HgPSe₂S (No. 2) / rev-vdW-DF2 / calculated excess of a free layer's least direct gap over its band gap: 0.10 eV / depth of a free layer's highest filled level below the vacuum's: 6.07 eV / step in the vacuum level across a free layer: 0.00 eV / calculated excess of a free layer's band gap over the crystal's: 0.56 eV / net moment of a free layer: 0 μB per nm²
GeWO4 (Pmmn) / r2SCAN+D4 / calculated excess of a free layer's least direct gap over its band gap: 0.11 eV / depth of a free layer's highest filled level below the vacuum's: 6.81 eV / step in the vacuum level across a free layer: 0.00 eV / calculated excess of a free layer's band gap over the crystal's: 0.84 eV / net moment of a free layer: 0 μB per nm²
Lu₂CI₂ (No. 166) / r2SCAN+D4 / calculated excess of a free layer's least direct gap over its band gap: 0.61 eV / depth of a free layer's highest filled level below the vacuum's: 5.09 eV / step in the vacuum level across a free layer: 0.00 eV / calculated excess of a free layer's band gap over the crystal's: 0.04 eV / net moment of a free layer: 0 μB per nm²
Hg2Br (C2/m) / r2SCAN+D4 / calculated excess of a free layer's least direct gap over its band gap: 0.40 eV / depth of a free layer's highest filled level below the vacuum's: 6.10 eV / step in the vacuum level across a free layer: 0.00 eV / calculated excess of a free layer's band gap over the crystal's: 1.28 eV / net moment of a free layer: 0 μB per nm²
Ge7Sb2Se10 (Cm) / r2SCAN+rVV10 / calculated excess of a free layer's least direct gap over its band gap: 0.00 eV / depth of a free layer's highest filled level below the vacuum's: 5.05 eV / step in the vacuum level across a free layer: 0.30 eV / calculated excess of a free layer's band gap over the crystal's: 0.08 eV / net moment of a free layer: 0 μB per nm²
Pb₃Bi₂Se₆ (No. 166) / r2SCAN+rVV10 / calculated excess of a free layer's least direct gap over its band gap: 0.03 eV / depth of a free layer's highest filled level below the vacuum's: 5.83 eV / step in the vacuum level across a free layer: 0.00 eV / calculated excess of a free layer's band gap over the crystal's: 0.16 eV / net moment of a free layer: 0 μB per nm²
TlF-I (P4/nmm) / optB86b-vdW / calculated excess of a free layer's least direct gap over its band gap: 0.00 eV / depth of a free layer's highest filled level below the vacuum's: 5.91 eV / step in the vacuum level across a free layer: 0.00 eV / calculated excess of a free layer's band gap over the crystal's: 0.74 eV / net moment of a free layer: 0 μB per nm²